compound  space group  case  functional  result
SrNi$_5$  P6/mmm, hexagonal  -  PBEsol  volume 13.9 Å³ per atom
Hf$_5$Zr$_2$N$_7$  C2/m, monoclinic  under 6 GPa  PBE  density of states within about 0.4 eV of the Fermi energy 0.300 states/eV per atom